* Ga5P3As2 (Imm2): hybrid DFT (HSE06) length of lattice vector a 3.927 Å, b-axis lattice constant 19.63 Å, cell parameter along the c axis 5.545 Å, density 4.595 g/cm3, ⟨dNN⟩ 2.382 Å, shortest interatomic contact 2.365 Å
* PdPtNi3GeSi3 (Pm): optB88-vdW density of states N(E) averaged over approximately EF ± 0.4 eV 0.359 states/eV per atom
* YTi2Pd9 (P4/mmm): DFT (r2SCAN) length of lattice vector a 3.961 Å, cell parameter along the c axis 11.87 Å
* Fe2Ni5 (100) surface (C2/m), thickness t = 10.0 Å: DFT-PBEsol E_vac − EF 4.91 eV
* LaRhP (I41md): MS-PBEl density of states N(E) averaged over approximately EF ± 0.2 eV 0.545 states/eV per atom
* MgAg2GeSe4 (I-4): DFT-PBEsol volume per atom 25.2 Å^3/atom
* IrNi5 (P-62m): MACE-MPA-0 (machine-learned potential) (remark: without LO-TO splitting) ω_max(Γ) 259 cm-1
* L12 ScIr3, neutral vacancy on the scandium sublattice, supercell of 32 atoms: DFT (r2SCAN) mean outward relaxation of the nearest neighbours around the defect -0.113 Å, largest displacement of a host atom 0.113 Å
* SrNiAgGe (P4/nmm): vdW-DF3-opt2 density of states N(E) averaged over approximately EF ± 0.2 eV 0.650 states/eV per atom
* SrAu2AgZn2 (10-10) surface (P-3m1), thickness t = 15.4 Å: r²SCAN+SOC (remark: doubtful: it includes the strain energy of another functional's geometry) surface energy 1.07 J/m²
* K4I3Cl (Pm-3m): DFT (r2SCAN) transverse sound velocity vt of the polycrystalline aggregate 1.587 km s⁻¹, θD from the mean sound velocity 151.4 K
* Si3C (P-3m1), neutral carbon-on-silicon antisite defect (next to 3 C), supercell of 32 atoms: DFT-PBEsol density of states N(E) averaged over approximately EF ± 0.4 eV 0.217 states/eV per atom